(101)-oriented TiCo5Al4 surface (space group #123), 5.6 Å thin film / PBEsol+DMFT / calculated band gap 0.0 eV